Task: estimate the DFT-HSE06 result for Ca on Hf's site next to interstitial Cu in monoclinic HfO2 [P21/c] (charge +2, spin 1/2, about C1 symmetry, nucleus: Hf with 7 O at 2.04 to 2.23 Å, 2.1 Å from the atom with the most spin) (remark: the isotropic part lacks core polarization).
Answer: Hf-177 isotropic HFCC -14.4 MHz and axial part (A∥ − A<sub>iso</sub>)/2 of the ¹⁷⁷Hf hyperfine tensor -0.60 MHz